Calculated properties

1. the aqueous oxidation of the Ge-H bond of GeH2(GeH3)-H (a cluster model of germanium) by H2O2 with NH3, 3 further explicit waters, etchant at 1 mol/L, its parts already together, one-step oxidation: PBE0-D3(BJ)/SMD//B3LYP-D4 (remark: this method missed its lab check) G(reactant complex) − G(separated reactants) at 25 °C 25.7 kJ/mol, ΔG‡ relative to separated reactants for Ge-O bond formation, H-O bond formation, Ge-H bond breaking, O-O bond breaking and H transfer, 25 °C 131.4 kJ/mol, relative Gibbs energy of the post-reaction complex (25 °C, separated reactants as zero) -328.8 kJ/mol
2. hydrolytic cleavage of Si(OSiH₃)(OH)₂-CH₃ (model cluster for low-k SiOCH) at its Si–C bond with the aid of NH₃ in aqueous medium, associative pathway, 3 additional explicit waters, etchant concentration 1 mol/L: ωB97M-V/C-PCM//B3LYP-D4 (remark: this method missed its lab check) G(reactant complex) − G(separated reactants) at 25 °C 27.0 kJ/mol, free energy of TS1 (Si–O formation with H transfer) relative to the isolated reactants at 25 °C 67.1 kJ/mol, free energy of the adduct intermediate relative to the isolated reactants at 25 °C 66.3 kJ/mol, Gibbs free energy of TS2 (Si–C bond cleavage with H transfer) relative to the separated reactants at 25 °C 156.5 kJ/mol, relative Gibbs energy of the post-reaction complex (25 °C, separated reactants as zero) -65.8 kJ/mol
3. breaking of the Si-N bond by OH⁻(aq) in SiN_x modeled as the cluster Si(OH)₃-NH₂, associative pathway, 2 additional explicit waters, etchant concentration 1 mol/L: ωB97M-V/C-PCM//B3LYP-D4 (remark: this method missed its lab check) G(reactant complex) − G(separated reactants) at 25 °C -8.5 kJ/mol, Gibbs energy of activation Δ‡G for TS1 measured from the isolated reactants (formation of the Si-O bond, 25 °C) 27.9 kJ/mol, relative Gibbs energy of intermediate 1 (adduct, 25 °C, separated reactants = 0) 5.2 kJ/mol, Gibbs free energy of the second transition state (H transfer) relative to the separated reactants at 25 °C 20.8 kJ/mol, relative Gibbs energy of the adduct INT2 (25 °C, separated reactants as zero) -3.3 kJ/mol, G_rel of the 3rd TS (H transfer, T = 25 °C, zero at separated reactants) 4.3 kJ/mol
4. Si–C scission (cluster: Si(OH)₃-CH₃, model for: low-k SiCOH, etchant: aq. F⁻), associative pathway, 4 additional explicit waters, etchant concentration 1 mol/L: PBE0-D3(BJ)/SMD//B3LYP-D4 (remark: this method missed its lab check) G(reactant complex) − G(separated reactants) at 25 °C 8.2 kJ/mol, Gibbs energy of activation Δ‡G for TS1 measured from the isolated reactants (formation of the Si-F bond, 25 °C) 56.7 kJ/mol, free energy of the adduct intermediate relative to the isolated reactants at 25 °C 43.9 kJ/mol, Gibbs free energy of TS2 (Si–C bond cleavage with H transfer) relative to the separated reactants at 25 °C 156.1 kJ/mol, relative Gibbs energy of the post-reaction complex (25 °C, separated reactants as zero) -66.5 kJ/mol
5. Sn-O bond breaking by acid hydrolysis (H₃O⁺, aqueous) in the Sn(OH)-OSnOH cluster model of SnO, 3 additional explicit water molecules, 1 M etchant, hydrolysis: r²SCAN-D4/SMD//B3LYP-D4 (remark: this method missed its lab check; includes the metal's uptake of water; the metal may hold too few waters; forms with a further bridge, which can be much lower, were left out) G(reactant complex) − G(separated reactants) at 25 °C -115.2 kJ/mol, relative Gibbs energy of the post-reaction complex (25 °C, separated reactants as zero) -103.9 kJ/mol
6. aqueous cleavage of the Si-O bond of Si(OH)3-OGe(OH)3 (a cluster model of SiGe's oxide) by HF with H3PO4, 1 M pre-complexed etchant, +3 explicit H2O, associative route: ωB97M-V/C-PCM//B3LYP-D4 (remark: this method missed its lab check) G(reactant complex) − G(separated reactants) at 25 °C 25.1 kJ/mol, free energy of TS1 (Si–F formation with H transfer) relative to the isolated reactants at 25 °C 75.0 kJ/mol, relative Gibbs energy of intermediate 1 (adduct, 25 °C, separated reactants = 0) 39.0 kJ/mol, Gibbs free energy of the second transition state (H transfer) relative to the separated reactants at 25 °C 50.2 kJ/mol, relative Gibbs energy of the adduct INT2 (25 °C, separated reactants as zero) 22.8 kJ/mol, free energy of the third transition state (Si-O bond breaking) with respect to the isolated reactants at 25 °C 28.0 kJ/mol
7. the aqueous cleavage of the Ge-O bond of Ge(GeH3)2(OH)-OGeH3 (a cluster model of germanium's native oxide) by OH⁻, 3 further explicit waters, etchant at 1 mol/L, associative path: LC-ωPBE-D3(BJ)/SMD//B3LYP-D4 (remark: this method missed its lab check) G(reactant complex) − G(separated reactants) at 25 °C 16.8 kJ/mol, free energy of TS1 (Ge–O formation with H transfer) relative to the isolated reactants at 25 °C 44.9 kJ/mol, free energy of the adduct intermediate relative to the isolated reactants at 25 °C 31.3 kJ/mol, Gibbs free energy of TS2 (Ge–O bond cleavage) relative to the separated reactants at 25 °C 36.4 kJ/mol, relative Gibbs energy of the post-reaction complex (25 °C, separated reactants as zero) 18.0 kJ/mol
8. Si-N bond cleavage in Si(NHSiH₃)(NH₂)₂-NH₂ (silicon nitride cluster model) by HO₂⁻ in water, O-O bond of HO₂⁻ retained, associative pathway, 3 additional explicit waters, etchant concentration 1 mol/L: PBE0-D3(BJ)/SMD//B3LYP-D4 (remark: this method missed its lab check) G(reactant complex) − G(separated reactants) at 25 °C 13.7 kJ/mol, Gibbs energy of activation Δ‡G for TS1 measured from the isolated reactants (formation of the Si-O bond, 25 °C) 40.6 kJ/mol, relative Gibbs energy of intermediate 1 (adduct, 25 °C, separated reactants = 0) 32.9 kJ/mol, Gibbs free energy of the second transition state (H transfer) relative to the separated reactants at 25 °C 32.2 kJ/mol, relative Gibbs energy of the adduct INT2 (25 °C, separated reactants as zero) 12.1 kJ/mol, free energy of the third transition state (Si-N bond breaking) with respect to the isolated reactants at 25 °C 15.7 kJ/mol